DFT results

* Sc2Pt4AlSi (space group Amm2), (010) surface, 5.3 Å film: HSE06 (remark: doubtful: it includes the strain energy of another functional's geometry) surface energy per unit area 1.93 J/m2
* CaHg2 (space group P6/mmm), (11-20) face, 9.8 Å film: HSEsol (remark: doubtful: it includes the strain energy of another functional's geometry) surface energy per unit area 0.90 J/m2